Calculated properties

monoclinic Sr(SeH)Br (space group C2/m)
functional: r2SCAN+rVV10
electron mass within layers: 0.59 m_e
electron density of states mass: 0.89 m_e
effective density of conduction states at 300 K: 2.1e+19 per cm³
distance to the next conduction band: 0.73 eV
hole mass: 3.6 m_e
hole mass within layers: 2.6 m_e

rhombohedral Zr2GaN (space group R3m)
functional: r2SCAN
formation energy: -1.2 eV/atom

Ba2Ag5Ga4 (space group C2/m)
functional: r2SCAN
unscreened plasma energy of free electrons: 3.19 eV
least unscreened plasma energy over polarisations: 2.85 eV
lowest plasmon: 9.68 eV
plasmonic quality −ε1/ε2 at 633 nm: 0.15
sunlight absorbed by an opaque piece: 41 %
daylight through a 10 nm film: 26 %

orthorhombic BaCr2O4 (space group Pmmn)
functional: HSE06
sizes of the largest moments within atomic spheres (Cr): 2.45 μB